First-principles data

A Si atom (bonded to 1 H at 1.48 Å, 2 O at 1.62 to 1.63 Å and 1 Si at 2.38 Å; bonded to the added H; 0.2 Å into the amorphous SiO2 from the Si/SiO2 interface at the channel's upper face) at interstitial H (charge 0; spin moment 1 μB; 1.3 Å into the amorphous SiO2 from the Si/SiO2 interface at the channel's upper face) in a stack of ZrO2/SiO2 (IL)/Si(001) was studied in r2SCAN ΔSCF on HSE06 geometries (remark: atoms' shifts narrowly missed their lab check; one small model of the interface; the mean of any spin-split line; the frozen core made Si's shifts 12% too large in test molecules), where its core-level Si 2p binding-energy shift (relative to the same atom without the defect) equals 0.30 eV.
Within r2SCAN ΔSCF, the Hf-O pair (Hf_Si–O_N) in β-trisilicon tetranitride [P63/m, #176] (charge -3, on the N site with 3 Si at 1.73 to 1.74 Å, atom: Si with 1 O at 1.65 Å and 3 N at 1.75 Å, 1.6 Å from the defect) (remark: such values missed their lab check; the frozen core may make Si's shifts 10 to 20% too large) is found to have a core-level Si 2p binding-energy shift (relative to the perfect crystal) of -1.72 eV, an initial-state part of the Si 2p shift (relative to the perfect crystal) of -1.65 eV and a final-state (screening) part of the Si 2p shift (relative to the perfect crystal) of -0.07 eV.
A Si atom (bonded to 4 N at 1.66 to 1.76 Å; 3.4 Å from the defect's centre; 3.3 Å into the amorphous Si3N4 from the interface at the N face (000-1) of GaN) at an N vacancy (charge -1; 4.0 Å into the amorphous Si3N4 from the interface at the N face (000-1) of GaN) in a stack of Si3N4/GaN (polar faces) was studied in HSE06 ΔSCF (remark: atoms' shifts narrowly missed their lab check; one small model of the interface; a bond of the stack has broken; the frozen core made Si's shifts 12% too large in test molecules), where its core-level Si 2p binding-energy shift (relative to the same atom without the defect) equals -0.32 eV.
A Si atom (bonded to 3 O at 1.60 to 1.61 Å and 1 N at 1.73 Å; bonded to the added O; 0.8 Å into the amorphous SiO2 from the interface) at an N dangling bond (backed by two Si) with O in place of the N (charge 0; 0.1 Å into the amorphous SiO2 from the interface) in a stack of nitrided SiO2 on (110) silicon was studied in r2SCAN ΔSCF on HSE06 geometries (remark: atoms' shifts narrowly missed their lab check; one small model of the interface; the frozen core made Si's shifts 12% too large in test molecules; includes this model's interface dipole), where its core-level Si 2p binding-energy shift (relative to the mean line inside the Si without the defect) equals 2.91 eV.
Within HSE06 ΔSCF, a Si atom (bonded to 3 O at 1.62 to 1.63 Å and 1 Si at 2.35 Å; 2.1 Å from the defect's centre; 0.8 Å into the amorphous SiO2 from the SiO2/Hf0.5Zr0.5O2 interface nearest the channel's lower face) at an O vacancy (charge 0; 0.8 Å into the amorphous SiO2 from the SiO2/Hf0.5Zr0.5O2 interface nearest the channel's lower face) in a stack of Hf0.5Zr0.5O2/SiO2 (IL)/Si(001) (remark: atoms' shifts narrowly missed their lab check; one small model of the interface; atoms move off their sites; the frozen core made Si's shifts 12% too large in test molecules; includes this model's interface dipole) is found to have a core-level Si 2p binding-energy shift (relative to the mean line inside the Si without the defect) of 2.49 eV.
Within PBEsol ΔSCF on HSE06 geometries, an added Si atom (bonded to 4 N at 1.72 to 1.97 Å; 1.6 Å into the Al0.25Ga0.75N from the interface at the metal face (0001) of Al0.25Ga0.75N) at a Ga dangling bond (backed by three N) with Si in place of the Ga (charge +2; 1.6 Å into the Al0.25Ga0.75N from the interface at the metal face (0001) of Al0.25Ga0.75N) in a stack of SiO2/Al0.25Ga0.75N (polar faces) (remark: atoms' shifts narrowly missed their lab check; one small model of the interface; the frozen core made Si's shifts 12% too large in test molecules; includes this model's interface dipole) is found to have a core-level Si 2p binding-energy shift (relative to the mean line inside the amorphous SiO2 without the defect) of 0.54 eV, an initial-state part of the Si 2p shift (relative to the mean line inside the amorphous SiO2 without the defect) of 1.79 eV and a final-state (screening) part of the Si 2p shift (relative to the mean line inside the amorphous SiO2 without the defect) of -1.25 eV.
Within PBEsol ΔSCF on HSE06 geometries, a Si atom (bonded to 3 Si at 2.31 to 2.33 Å and 1 Ge at 2.37 Å; 4.0 Å from the defect's centre; 6.0 Å into the Si0.75Ge0.25 from the Si0.75Ge0.25/SiO2 interface at the channel's upper face) at C on Si's site with added H (charge 0; spin moment 1 μB; 3.1 Å into the Si0.75Ge0.25 from the Si0.75Ge0.25/SiO2 interface at the channel's upper face) in a stack of HfO2/SiO2 on Si0.75Ge0.25(001) strained to Si (remark: atoms' shifts narrowly missed their lab check; one small model of the interface; the alloy is an ordered stand-in; the mean of any spin-split line; the frozen core made Si's shifts 12% too large in test molecules) is found to have a core-level Si 2p binding-energy shift (relative to the same atom without the defect) of -0.11 eV.
A Si atom (bonded to 4 O at 1.57 to 1.78 Å; 1.9 Å from the defect's centre; 5.1 Å into the amorphous SiO2 from the interface) at an O vacancy (charge +2; 5.7 Å into the amorphous SiO2 from the interface) in a stack of a-SiO2/a-InGaZnO4 stack (model 2) was studied in HSE06 ΔSCF (remark: atoms' shifts narrowly missed their lab check; one small model of the interface; atoms move off their sites; the frozen core made Si's shifts 12% too large in test molecules), where its core-level Si 2p binding-energy shift (relative to the same atom without the defect) equals 2.31 eV.
A Si atom (bonded to 3 O at 1.58 to 1.60 Å and 1 H at 1.60 Å; bonded to the added H; 1.9 Å into the amorphous SiO2 from the interface at the Ga face (0001) of GaN) at an O vacancy with added H (charge +1; 0.9 Å into the amorphous SiO2 from the interface at the Ga face (0001) of GaN) in a stack of SiO2/GaN (polar faces) was studied in r2SCAN ΔSCF on HSE06 geometries (remark: atoms' shifts narrowly missed their lab check; one small model of the interface; the frozen core made Si's shifts 12% too large in test molecules), where its core-level Si 2p binding-energy shift (relative to the mean line inside the amorphous SiO2 without the defect) equals 0.00 eV.
A Si atom (bonded to 1 H at 1.68 Å, 3 Si at 2.33 to 2.34 Å and 1 Ge at 2.57 Å; bonded to the added H; 7.8 Å into the Si0.75Ge0.25 from the other interface) at interstitial H (charge -1; 7.8 Å into the Si0.75Ge0.25 from the interface) in a stack of pseudomorphic Si0.75Ge0.25 on Si(001) was studied in r2SCAN ΔSCF on HSE06 geometries (remark: atoms' shifts narrowly missed their lab check; one small model of the interface; the frozen core made Si's shifts 12% too large in test molecules), where its core-level Si 2p binding-energy shift (relative to the mean line inside the Si0.75Ge0.25 without the defect) equals -0.41 eV.
A Si atom (bonded to 4 O at 1.66 to 1.79 Å and 1 N at 1.71 Å; bonded to the added O; 0.2 Å into the amorphous SiO2 from the interface) at interstitial O (charge -2; 0.8 Å into the amorphous SiO2 from the interface) in a stack of SiO2-covered Si3N4 was studied in HSE06 ΔSCF (remark: atoms' shifts narrowly missed their lab check; one small model of the interface; atoms move off their sites; the frozen core made Si's shifts 12% too large in test molecules), where its core-level Si 2p binding-energy shift (relative to the same atom without the defect) equals -2.07 eV.
Within r2SCAN ΔSCF on HSE06 geometries, a Si atom (bonded to 4 O at 1.56 to 1.66 Å; 3.5 Å from the defect's centre; 0.9 Å into the amorphous SiO2 from the interface) at an O vacancy with 2 Al in place of Hf and Zr beside it (charge +2; 1.2 Å into the orthorhombic Hf0.5Zr0.5O2 from the interface) in a stack of o-phase Hf0.5Zr0.5O2(100) on an amorphous SiO2 layer (remark: atoms' shifts narrowly missed their lab check; one small model of the interface; the alloy is an ordered stand-in; the frozen core made Si's shifts 12% too large in test molecules) is found to have a core-level Si 2p binding-energy shift (relative to the same atom without the defect) of 0.64 eV.
A Si atom (bonded to 1 O at 1.68 Å and 3 Si at 2.33 to 2.44 Å; bonded to the added O; 0.9 Å into the Si from the interface) at a Si dangling bond (backed by three Si, a model of the Pb1 centre) with added O (charge +1; 0.5 Å into the Si from the interface) in a stack of Si(001) with an overlayer of Si4O5N2 was studied in PBEsol ΔSCF on HSE06 geometries (remark: atoms' shifts narrowly missed their lab check; one small model of the interface; the frozen core made Si's shifts 12% too large in test molecules), where its core-level Si 2p binding-energy shift (relative to the same atom without the defect) equals 1.41 eV, its initial-state part of the Si 2p shift (relative to the same atom without the defect) equals 1.43 eV and its final-state (screening) part of the Si 2p shift (relative to the same atom without the defect) equals -0.02 eV.
Within PBEsol ΔSCF on r2SCAN geometries, the Al-Si pair (Al_Y–Si_Y) in cubic yttrium sesquioxide [Ia-3, #206] (charge -1, on the Y site with 6 O at 2.28 Å and the Y site with 6 O at 2.25 to 2.33 Å, atom: Si with 3 O at 1.73 to 1.81 Å, part of the defect) (remark: such values missed their lab check; the frozen core may make Si's shifts 10 to 20% too large) is found to have a core-level Si 2p binding-energy shift (relative to Si on Y's site at charge +1) of -2.09 eV.
Within HSE06 ΔSCF, a Si atom (bonded to 3 C at 1.90 to 1.91 Å and 1 Si at 2.59 Å; 2.8 Å from the defect's centre; 0.5 Å into the 4H-SiC from the interface at the Si face (0001) of 4H-SiC) at an O vacancy with added 2 H (charge +2; 1.2 Å into the amorphous SiO2 from the interface at the Si face (0001) of 4H-SiC) in a stack of SiO2 on the polar faces of 4H-SiC (remark: atoms' shifts narrowly missed their lab check; one small model of the interface; the passivant doesn't stay bonded at the defect; the frozen core made Si's shifts 12% too large in test molecules) is found to have a core-level Si 2p binding-energy shift (relative to the mean line inside the 4H-SiC without the defect) of 1.27 eV.
Si on Al's site next to Si on Al's site in zinc-blende AlAs [F-43m] (charge 0, atom: Si with 4 As at 2.34 to 2.41 Å, part of the defect) was studied in r2SCAN ΔSCF (remark: such values missed their lab check; one k-point can split like atoms by about 0.3 eV; the frozen core may make Si's shifts 10 to 20% too large; less sure, as charge may have moved towards the hole), where its core-level Si 2p binding-energy shift (relative to Si on Al's site at charge +1) equals -0.53 eV and its final-state (screening) part of the Si 2p shift (relative to Si on Al's site at charge +1) equals 0.02 eV.